In2AlGaAsSb3 (space group Amm2), under +3.6% shear between [001] and [010] by PBEsol → energy relative to the unstrained cell 3.879 meV/atom, shear stress 1.139 GPa
α-gallia, (0001) biaxial strain, ε = +0.5% by GFN1-xTB (tight binding) → energy relative to the unstrained cell 0.484 meV/atom, mean in-plane stress, positive in tension 1.468 GPa